Computed values

HfTi2VO8 (P2) by r²SCAN -> computed electronic band gap 0.00 eV
Hf2ZrS4Se2 (C2/m, No. 12), neutral Hf self-interstitial (Hf_i), 27-atom cell, μ_i = μ_i(pure element) by rev-vdW-DF2 (remark: doubtful: it includes the strain energy of another functional's geometry) -> formation enthalpy -1.36 eV
TiSnS4 (P-3m1, No. 164), P incorporated on the S sublattice (P_S) (next to 3 Ti), 1 of 16 replaced by PBE+D3(BJ) -> lattice parameter a 3.538 Å, lattice constant c 11.08 Å, average distance from the dopant site to its 3 nearest neighbors 2.469 Å, per-atom volume change ΔV/V_0 -1.993 %
PbSnSTe (R3m), (11-20) surface, 8.6 Å film by PBEsol -> electron affinity (EA) 3.73 eV